Computed values

r²SCAN gives orthorhombic B3AlAs4 [No. 38] a shear modulus (VRH average) of 87.44 GPa, a VRH-averaged elastic modulus E of 208.3 GPa, a Poisson's ratio (Hill) of 0.191, a hardness (Vickers, empirical estimate) of 13.20 GPa and a polycrystalline longitudinal sound velocity of 7.021 km/s.